DFT results

r2SCAN predicts that In2Ge2O7 in Fd-3m has a magnetic moment of 0.00 μB/atom.
r2SCAN+rVV10 predicts that monoclinic Bi2SnNa3 in No. 12 has a magnetic moment of 0.00 μB/atom.
r2SCAN gives tetragonal Zr3Al4O12 in No. 125 a magnetic moment of 0.00 μB/atom.
r2SCAN gives tetragonal TiHfBa2O6 in No. 123 a magnetic moment of 0.00 μB/atom.
vdW-DF-cx predicts that orthorhombic GaSe2 in No. 58 has a magnetic moment of 0.00 μB/atom.
r2SCAN+U predicts that orthorhombic Cu6BaO4 in No. 52 has a magnetic moment of 0.00 μB/atom.
r2SCAN+rVV10 predicts that TiSn4S6 in Cc has a magnetic moment of 0.00 μB/atom.
r2SCAN+U predicts that rhombohedral CuTmO2 in No. 166 (remark: 4f moments left out) has a magnetic moment of 0.00 μB/atom.
r2SCAN gives monoclinic HgCu2SiSe3S in No. 8 a magnetic moment of 0.00 μB/atom.
r2SCAN+rVV10 gives rhombohedral PtBa4Te in No. 166 a magnetic moment of 0.00 μB/atom.
r2SCAN gives rhombohedral Ti4Mg2ScC2 in No. 166 (remark: the magnetic order is undecided) a magnetic moment of 0.00 μB/atom.
r2SCAN gives monoclinic Be4Ba3Si4B4O21 in No. 7 a magnetic moment of 0.00 μB/atom.